With r2SCAN meta-GGA, we obtain for Ti3V3Ir2 (R32) a magnetic moment per atom of 0.00 Bohr magnetons per atom.
Calculations on C9H10EuN3O9 (P-1) with r²SCAN+rVV10 yield a magnetic moment per atom of 0.19 Bohr magnetons per atom.
With r2SCAN meta-GGA, we obtain for Ni8Zn2Sn (C2/m) a magnetic moment per atom of 0.19 Bohr magnetons per atom.
With r²SCAN+U, we obtain for MnPd2F8 (C2/c) a magnetic moment per atom of 0.00 Bohr magnetons per atom.
With r2SCAN meta-GGA, we obtain for BaGdAuS3 (Cmcm) a magnetic moment per atom of 0.00 Bohr magnetons per atom.
Calculations on Cs3Cu2F7 (I4/mmm) with r²SCAN+U yield a magnetic moment per atom of 0.00 Bohr magnetons per atom.
With r2SCAN meta-GGA, we obtain for Ce3AgGeS7 (P63) a magnetic moment per atom of 0.25 Bohr magnetons per atom.
Calculations on CsSrRhO3 (C2/m) with r2SCAN meta-GGA yield a magnetic moment per atom of 0.00 Bohr magnetons per atom.
Calculations on Nb3MnB7 (Cmcm) with r2SCAN meta-GGA yield a magnetic moment per atom of 0.00 Bohr magnetons per atom.
With r2SCAN meta-GGA, we obtain for Cu2FeSe4 (Imma) a magnetic moment per atom of 0.00 Bohr magnetons per atom.
Calculations on Pu(BF4)3 (P63/m) with r²SCAN+U yield a magnetic moment per atom of 0.31 Bohr magnetons per atom.
With r2SCAN meta-GGA, we obtain for WZn6 (Fm-3m) a magnetic moment per atom of 0.03 Bohr magnetons per atom.
Calculations on LaCoGa (C2/m) with r2SCAN meta-GGA yield a magnetic moment per atom of 0.00 Bohr magnetons per atom.
With r2SCAN meta-GGA, we obtain for Ta6Mo5Mn (Immm) a magnetic moment per atom of 0.00 Bohr magnetons per atom.
With r2SCAN meta-GGA, we obtain for HfFeAl (P-62m) a magnetic moment per atom of 0.10 Bohr magnetons per atom.
With r²SCAN+rVV10, we obtain for Ti4SnTe8 (F-43m) a magnetic moment per atom of 0.00 Bohr magnetons per atom.
Calculations on BaMg2PdAl (P4/mmm) with r2SCAN meta-GGA yield a magnetic moment per atom of 0.18 Bohr magnetons per atom.
With r²SCAN+U, we obtain for FrPuSbO6 (Imma) a magnetic moment per atom of 0.00 Bohr magnetons per atom.
Calculations on Al2CrCl8 (Pca21) with r²SCAN+U+rVV10 yield a magnetic moment per atom of 0.36 Bohr magnetons per atom.
Calculations on CrFeNi (I4mm) with r2SCAN meta-GGA yield a magnetic moment per atom of 0.01 Bohr magnetons per atom.
With r²SCAN+rVV10, we obtain for C12H16N2NiO8 (P-1) a magnetic moment per atom of 0.05 Bohr magnetons per atom.
With r2SCAN meta-GGA, we obtain for Y2CoCu3Ga4 (P-4m2) a magnetic moment per atom of 0.00 Bohr magnetons per atom.
Calculations on Rb3ThNp2S6 (C2/m) with r²SCAN+rVV10 yield a magnetic moment per atom of 0.00 Bohr magnetons per atom.
Calculations on Fr2AmO3 (Cmc21) with r2SCAN meta-GGA yield a magnetic moment per atom of 0.83 Bohr magnetons per atom.